First-principles data

CuAu$_{5}$In$_{2}$ intermetallic (space group Pmm2, orthorhombic) (+2% biaxial strain in the (010) plane) was studied in r2SCAN, where its volume per atom equals 17.9 Å³/atom.
Within HISS, Au$_{8}$Zn$_{2}$Al intermetallic (space group C2/m, monoclinic) (-3% biaxial strain in the (100) plane, other dimensions held) is found to have a calculated band gap of 0.00 eV.
Within HSE06, Hg2Al3 (space group P-3m1) is found to have a formation energy of 0.21 eV per atom.
Within PBEsol, the titanium gallium fluoride TiGa$_{2}$F$_{8}$ (space group C2/m, monoclinic) (remark: doubtful) is found to have an average electron effective mass of 2.90 m_0.
Within MACE-MPA-0 (machine-learned potential), the lutetium scandium silicide LuScSi (space group I4/mmm, tetragonal) is found to have a bulk modulus K of 74 GPa.
Pd4AuIn (space group C2/m) (+0.8% biaxial strain in the (001) plane) was studied in r2SCAN, where its density of states N(E) averaged over approximately E$_{F}$ ± 0.2 eV equals 0.427 states/eV per atom, its energy relative to the unstrained structure equals 0.992 meV atom⁻¹ and its mean biaxial stress (tension positive) equals 1.300 GPa.
Ru$_{4}$NiAl$_{5}$ intermetallic (space group C2/m, monoclinic) (-1.5% uniaxial strain along [010]) was studied in r²SCAN+rVV10, where its volume per atom equals 12.8 Å³/atom.
W$_{2}$Ru intermetallic (space group P$\bar{3}$m1, trigonal) was studied in MACE-MPA-0 (machine-learned potential), where its volume per atom equals 15.3 Å³/atom.
Within HSE06, Tl2CdSiS4 (space group I-42m) is found to have an average electron effective mass of 0.37 m_0.
Within WC, a sheet of TaS2 (+2.4% uniaxial strain in its plane, at right angles to a shortest lattice vector, other dimensions held) is found to have an electron work function of 6.08 eV.
Within r2SCAN, the hafnium iron aluminum oxide Hf$_{4}$FeAl$_{2}$O (space group P$\bar{3}$m1, trigonal) (remark: doubtful) is found to have a formation energy of -0.73 eV per atom.
Within PBEsol, Mg2CdZnTe4 (space group Pm) is found to have a volume per atom of 32.2 Å³/atom.
Sc$_{2}$CF$_{2}$ (space group R$\bar{3}$m, rhombohedral) was studied in HSE06+D3(BJ), where its calculated E$_{g}$ (direct) equals 2.353 eV.
FePdNi intermetallic (space group C2/m, monoclinic) was studied in HSE06 (remark: doubtful: it relaxed to a cell whose proportions differ from the given one's by over 8%), where its formation energy equals -0.31 eV per atom.
Nb4W2AgCu (space group R-3m) was studied in r2SCAN, where its calculated band gap equals 0.00 eV.
Within r2SCAN, HfZr2Ru4Ge2Si2 (space group Immm) is found to have a density of 9.159 g/cm3, a mean nearest-neighbor separation of 2.535 Å, a cell length a of 3.849 Å, a cell length b of 6.872 Å, a lattice constant c of 13.25 Å and a mean distance between the ruthenium site and the 10 closest atoms of 2.699 Å.